First-principles data

Zr-N scission by H₃PO₄ at an oxidized Zr nitride surface (aqueous, cluster model Zr(OH)₃-NH₂), pathway with the entering group first bound to the metal, at 1 M etchant with 3 more explicit waters; LC-ωPBE-D3(BJ)/SMD//B3LYP-D4 (remark: this method missed its lab check; includes the metal's uptake of water; the metal may hold too few waters); product-complex free energy at 25 °C, referenced to the free reactants: -163.4 kJ mol⁻¹
acid attack by aqueous H₃O⁺ on the silicon nitride model cluster Si(NHSiH₃)₂(NH₂)-NHSiH₃ with hydrolysis of its Si–N bond, 3 additional explicit H₂O, etchant at 1 mol L⁻¹, associative reaction path; LC-ωPBE-D3(BJ)/SMD//B3LYP-D4 (remark: this method missed its lab check); product-complex free energy at 25 °C, referenced to the free reactants: -55.8 kJ mol⁻¹